crystal & space group & method & remark & result \\
\hline
MgGaBi & Pnma & r²SCAN+rVV10 & - & width of hyperbolic range 0.00 eV; mean interband ε2 from 800 to 2500 nm 44 \\
strontium tantalum oxide (Sr$_{6}$Ta$_{2}$O$_{11}$) & P1 & DFT-HSE06 & - & calculated band gap 5.23 eV \\
yttrium indium carbide (Y$_{7}$In$_{3}$C$_{2}$) & Cmmm & DFT-r2SCAN & - & nearest neighbours (Y–C) 2.36 Å; nearest neighbours (Y–In) 3.36 Å \\
CaTaRh intermetallic & P4/nmm & DFT-r2SCAN & - & nearest neighbours (Ta–Rh) 2.55 Å; nearest neighbours (Ca–Rh) 3.26 Å \\
strontium manganese arsenide (SrMnAs$_{2}$) & P4/nmm & DFT-r2SCAN & - & mean Bader basin volume (Sr) 19.3 Å³; mean Bader basin volume (Mn) 13.8 Å³; mean Bader basin volume (As) 29.8 Å³ \\
chromium platinum antimonide (Cr$_{2}$Pt$_{9}$Sb) & P4/mmm & DFT-r2SCAN & - & sizes of spin moments (with spin-orbit coupling, Cr) 3.17 μB; net spin moment (with spin-orbit coupling) 6.54 μB per formula unit \\
C$_{11}$H$_{10}$N$_{2}$O$_{2}$ & Cc & r²SCAN+rVV10 & - & nearest neighbours (C–H) 1.08 Å; nearest neighbours (C–N) 1.33 Å; nearest neighbours (C–O) 1.35 Å \\
CaNiAuSi2 & I-4m2 & DFT-r2SCAN & metallic, and in good metals electrons carry most of the heat & bulk over shear modulus 2.28; longitudinal sound speed 5.07 km/s; transverse sound speed 2.67 km/s; mean sound speed 2.99 km/s; Debye temperature 346 K; minimum lattice thermal conductivity 0.88 W/(m K) \\
KSn(C$_{2}$O$_{4}$)F & P2$_{1}$/c & r²SCAN+rVV10 shifted to the HSE06 gap & - & refractive index at 589 nm (nearly perpendicular to the bc plane) 1.62; refractive index at 589 nm (at 7° from c) 1.79; refractive index at 589 nm (along b) 1.99 \\
C4H4N4O8 & P-1 & r²SCAN+rVV10 & - & electrons per atom (filled shells, C 2p) 2.7; band centre from the valence band top (filled shells, C 2p) -4.35 eV; electrons per atom (filled shells, H 1s) 0.7; band centre from the valence band top (filled shells, H 1s) -5.18 eV; electrons per atom (filled shells, O 2p) 4.3; band centre from the valence band top (filled shells, O 2p) -2.60 eV \\
ZrZnGa$_{6}$ intermetallic & Cmmm & DFT-r2SCAN & - & states at the Fermi level per eV per atom of its element (Zr 4d) 0.77; states at the Fermi level per eV per atom of its element (Zn 3d) 0.009; states at the Fermi level per eV per atom of its element (Ga 4s) 0.071; states at the Fermi level per eV per atom of its element (Ga 4p) 0.19 \\
C$_{16}$H$_{13}$NO & P$\bar{1}$ & r²SCAN+rVV10 & - & electrons per atom (filled shells, C 2p) 2.8; band centre from the valence band top (filled shells, C 2p) -5.06 eV; electrons per atom (filled shells, H 1s) 0.7; band centre from the valence band top (filled shells, H 1s) -6.01 eV; electrons per atom (filled shells, O 2p) 4.7; band centre from the valence band top (filled shells, O 2p) -3.85 eV \\
barium zinc bismuth antimonide (Ba$_{2}$ZnBiSb) & P2$_{1}$/m & r²SCAN+rVV10 & - & nearest neighbours (Zn–Sb) 2.71 Å; nearest neighbours (Zn–Bi) 2.88 Å; nearest neighbours (Ba–Zn) 3.31 Å \\
Ba$_{6}$P$_{2}$NS & P2$_{1}$/c & DFT-HSE06 & - & calculated band gap 0.00 eV \\
NiFe$_{5}$(PO$_{4}$)$_{6}$ & P1 & r²SCAN+U & - & nearest neighbours (P–O) 1.50 Å; nearest neighbours (Fe–O) 1.89 Å; nearest neighbours (Ni–O) 1.90 Å \\
RbBiGeS4 & P21/c & r²SCAN+rVV10 & - & band centre from the valence band top (filled shells, Ge 4s) -9.77 eV; electrons per atom (filled shells, Ge 4p) 2.2; electrons per atom (filled shells, S 3p) 4.7; band centre from the valence band top (filled shells, S 3p) -1.82 eV \\